* lanthanum scandium indium oxide (La<sub>2</sub>ScInO<sub>6</sub>) in P2<sub>1</sub>/c, no. 14, at 3 GPa: r2SCAN volume 13.5 Å³ per atom
* ordered AcLu<sub>2</sub>O<sub>4</sub>I<sub>0.5</sub>Br<sub>0.5</sub> in I4/mmm, no. 139: MACE-MPA-0+D3(BJ) (machine-learned potential) formation energy -3.36 eV per atom
* sodium nickel tin oxide (Na<sub>2</sub>NiSnO<sub>4</sub>) in P2/m, no. 10, spins up-up-down: PBEsol+U calculated band gap 1.78 eV
* intermetallic In<sub>2</sub>CoNiBi<sub>2</sub> in R3m, no. 160: r2SCAN density of states within about 0.2 eV of the Fermi level 0.440 states/eV per atom
* intermetallic Rh<sub>2</sub>Pd<sub>3</sub> in R-3m, no. 166, at 4 GPa: PBEsol volume 13.9 Å³ per atom
* nickel cadmium phosphide (Ni<sub>5</sub>CdP) in P4/mmm, no. 123: HSE06 density of states within about 0.2 eV of the Fermi level 0.362 states/eV per atom
* lanthanum tin oxide (La<sub>5</sub>Sn<sub>2</sub>O<sub>12</sub>) in C2/m, no. 12: r2SCAN volume 15.9 Å³ per atom
* intermetallic Ti<sub>2</sub>FeCu in P4/mmm, no. 123: PBEsol bulk modulus 173 GPa
* thallium silver selenide (TlAgSe) in P4/nmm, no. 129: BEEF-vdW formation energy -0.27 eV per atom; vs expt.: TlAgSe (phase not stated): formation enthalpy -75.8 kJ/mol (298 K, EMF)
* intermetallic VPt<sub>3</sub> in Pm-3m, no. 221: HSE06 calculated band gap 0.00 eV
* gallium vanadium oxide (GaVO<sub>4</sub>) in Cmmm, no. 65: PBEsol electron effective mass 0.72 electron masses
* HgMg4Se2Te3 in R3m: AM05 electron effective mass 0.13 electron masses